Crystal & Case & Theory & Remark & Base-10 logarithm of the per-site net rate in s⁻¹ at 250 °C, assuming no competing reactions & Base-10 logarithm of the per-site net rate in s⁻¹ at 400 °C, assuming no competing reactions & Base-10 logarithm of the per-site net rate in s⁻¹ at 550 °C, assuming no competing reactions \\
\hline
amorphous Al2O3 with 7.2 OH per nm² & reaction MoF6 → MoF5* + F* at a full inhibitor layer of butylphosphonic acid (bound by BuPO3H2 + OH* → PC4H10O3* + H2O; 5.4 per nm²), 1.11 nm² cell, gas at 10 Pa & transition-state theory on HSE06-D3(BJ)//r2SCAN+rVV10 & not checked against measurements; from a constrained structure, not a true saddle; one patch of a glass that a learned potential made; the final products' energy is unknown; the reference layer relaxed to a lower form; the slab has a lower form; with estimated vibrations & -56.4 & -44.1 & -36.3 \\